DFT results

Th₂TeI₂ (space group R3̄m, #166) by r2SCAN+rVV10 -> volume 34.7 Å³/atom
Np₃Pd₂BiAs₂ (space group R3̄m, #166) by PBE -> volume 23.7 Å³/atom